Sn substituting for Hf (site 3 of 5) in Hf4InN (P2/m) (6.25% Sn) was studied in r²SCAN (remark: doubtful: the average over energy may be far from the value at the Fermi level itself, and can even change the other way), where its electronic DOS in a window of about ±0.4 eV centered on the Fermi energy equals 0.535 states/eV per atom.

Sn3ZrS5BrTe2 (Cm, no. 8) (two dopants in close proximity) was studied in HSE12, where its electronic DOS in a window of about ±0.4 eV centered on the Fermi energy equals 0.197 states/eV per atom.

Within PET-OMAD-S (machine-learned potential), a neutral vacant platinum site (next to 4 In, 6 Pd and 2 Pt) in InPdPt (C2/m, no. 12) (relative to the pure elements, supercell of 36 atoms) is found to have a formation enthalpy of 0.92 eV.

a BiKSSe(11-20) slab (R3m, no. 160) (t_film = 4.2 Å) was studied in r²SCAN, where its surface energy σ equals 0.24 J/m².

Within r2SCAN-L, nickel-site gold in NiCoZr3Si3 (Amm2, no. 38) (1 in every 6 substituted) (remark: doubtful: it includes the strain energy of another functional's geometry) is found to have a substitution energy of 1.20 eV.

Nitrogen-site oxygen (site 2 of 4) in SnSi2N4 (Cc, no. 9) (1 in every 16 substituted) was studied in MACE-MPA-0+D3(BJ) (machine-learned potential), where its substitution energy equals -2.39 eV.

Gallium-site zinc in GaAuZr (Pnma, no. 62) (1 in every 8 substituted) was studied in r2SCAN+rVV10 (remark: doubtful: it includes the strain energy of another functional's geometry), where its substitution energy equals 1.15 eV.

Within mBEEF, arsenic-site selenium (site 3 of 4) in ordered Ga0.75Al0.25As0.875Sb0.125 (Pmm2, no. 25) (1 in every 14 substituted) (remark: doubtful: it includes the strain energy of another functional's geometry) is found to have a substitution energy of 0.77 eV.

a LaMg3(0001) slab (P6_3/mmc, no. 194) (t_film = 5.2 Å) was studied in sX-LDA (remark: doubtful: it includes the strain energy of another functional's geometry), where its surface energy σ equals 0.85 J/m².

AlRh2Ti (I4/mmm, no. 139) was studied in PET-MAD-S 1.6 (machine-learned potential), where its Hill shear modulus equals 66.37 GPa, its Young's modulus (Voigt–Reuss–Hill average) equals 178.1 GPa, its c11 equals 276.9 GPa, its c12 equals 129.5 GPa, its c13 equals 167.9 GPa and its c33 equals 208.6 GPa.

CoSi (P2_1/c, no. 14) was studied in r²SCAN, where its V/N equals 10.5 Å³ per atom.

an AlZn2Cu(100) slab (Pmmn, no. 59) (t_film = 6.4 Å) was studied in HISS, where its calculated band-gap energy equals 0.00 eV.

Within HSE06, a (11-20) slab of SnPbTe2 (~9 Å thick ({110} of the parent cubic lattice), outermost Te replaced by S) is found to have a calculated Eg (direct) of 1.315 eV.

a NiCoIr2(100) slab (I-4m2, no. 119) (t_film = 3.6 Å) was studied in HSE06, where its calculated band-gap energy equals 0.00 eV.

InFe2Hf3 (P4/mmm, no. 123) was studied in r²SCAN, where its formation energy from the elements equals -0.13 eV/atom.

a Ni2RhSc4(0001) slab (R-3m, no. 166) (t_film = 21.6 Å) was studied in r²SCAN, where its electronic DOS in a window of about ±0.2 eV centered on the Fermi energy equals 0.508 states/eV per atom.